Calculated properties

formula; symmetry; case; method; remark; result
α-Ti2O3(01-12); -; -; DFT-r2SCAN; -; surface energy σ 1.26 J/m2
orthorhombic Co3Pt; Pmma; -; DFT-r2SCAN; -; "modulus of rigidity 102 GPa; Young's modulus 263 GPa"
rhombohedral VSb2I2; R-3m; -; r2SCAN+rVV10; -; "mass density 5.35 g cm⁻³; energy above the convex hull of competing phases 36 meV atom⁻¹; energy of cohesion 3.16 eV/atom"
trigonal BiAlTe2(11-20); P-3m1; -; r2SCAN+rVV10; perhaps lowered by a distortion; surface energy σ 0.20 J/m2
monoclinic KPb2BiSe4; C2/m; -; r2SCAN+rVV10; -; compression modulus 37 GPa
La2MgO4; I4/mmm; -; DFT-HSE06; -; net spin moment 0.00 μB/atom
tetragonal Cu3Be2B3Te8; P-4; -; r2SCAN+rVV10; -; formation energy -0.02 eV/atom
tetragonal NaGdOs3Si3; P4/nmm; -; DFT-r2SCAN; the magnetic order is undecided; "maximum local moment m_max 7.06 Bohr magnetons; net magnetization 0.00 T; magnitude of the spin polarization at the Fermi level 0.00 %; energy gain of the FM state over the most stable alternative spin configuration -4 meV per magnetic atom"
orthorhombic RbAgZrTeSe2; Cmcm; -; r2SCAN+rVV10; -; net spin moment 0.00 μB/atom
orthorhombic BaCdSe2; Pnma; -; r2SCAN+rVV10; -; formation energy -1.56 eV/atom
CsV4O10; C2/m; (001) surface; DFT-r2SCAN; -; work function φ 5.36 eV
hexagonal RuIr2; P63/mmc; -; DFT-r2SCAN; -; "mass density 19.21 g cm⁻³; energy above the convex hull of competing phases 40 meV atom⁻¹; energy of cohesion 6.85 eV/atom; electronic density of states at the Fermi level N(E_F) 0.99 per eV per atom"